Calculated properties

When ordered Ge0.75Si0.25O2 (space group C2/m, monoclinic) is calculated with GGA-PBEsol, the mean distance between the germanium site and the 6 closest atoms is 1.894 Å.